Computed values

| Crystal | Space group | Theory | Remark | Result |
|---|---|---|---|---|
| CuLaNiY | No. 38 | r²SCAN+rVV10 | doubtful | average electron speed at the Fermi level 3.213 10⁵ m/s |
| AsTe2 | No. 164 | HLE17 | doubtful | average electron speed at the Fermi level 8.565 10⁵ m/s |
| LaYAgCu | P4mm | BEEF-vdW | doubtful | average electron speed at the Fermi level 3.585 10⁵ m/s |
| Np | No. 129 | HSE | doubtful | average electron speed at the Fermi level 3.496 10⁵ m/s |
| Ba2SrPd | Immm | SG4 | doubtful | average electron speed at the Fermi level 2.851 10⁵ m/s |
| Y2IrIn | P4/mmm | r²SCAN+SOC | - | average electron speed at the Fermi level 5.242 10⁵ m/s |
| Au2GaZr | No. 225 | r²SCAN+rVV10+SOC | - | average electron speed at the Fermi level 7.565 10⁵ m/s |
| AlInPd2 | No. 123 | HSE | doubtful | average electron speed at the Fermi level 10.79 10⁵ m/s |
| DySe2Tl | No. 166 | GGA-PBEsol | - | average electron speed at the Fermi level 0.553 10⁵ m/s; spin polarisation near the Fermi level -95.63 %; highest spin magnetic moment among all atomic sites 4.772 μB |
| CoMoTiV | No. 216 | HSE | doubtful | average electron speed at the Fermi level 3.137 10⁵ m/s |
| TaNbC | P3m1 | GGA-PBEsol | doubtful | average electron speed at the Fermi level 3.217 10⁵ m/s |
| GaHfSc2 | No. 123 | HSE | doubtful | average electron speed at the Fermi level 3.680 10⁵ m/s |
| AlMo | No. 227 | DFT-LDA | doubtful | average electron speed at the Fermi level 4.477 10⁵ m/s |
| Ni2ScZn | No. 123 | r²SCAN | doubtful | average electron speed at the Fermi level 4.594 10⁵ m/s |
| IrRh | No. 59 | r²SCAN | doubtful | average electron speed at the Fermi level 4.749 10⁵ m/s |
| BaBi3 | No. 221 | rev-vdW-DF2 | doubtful | average electron speed at the Fermi level 7.058 10⁵ m/s |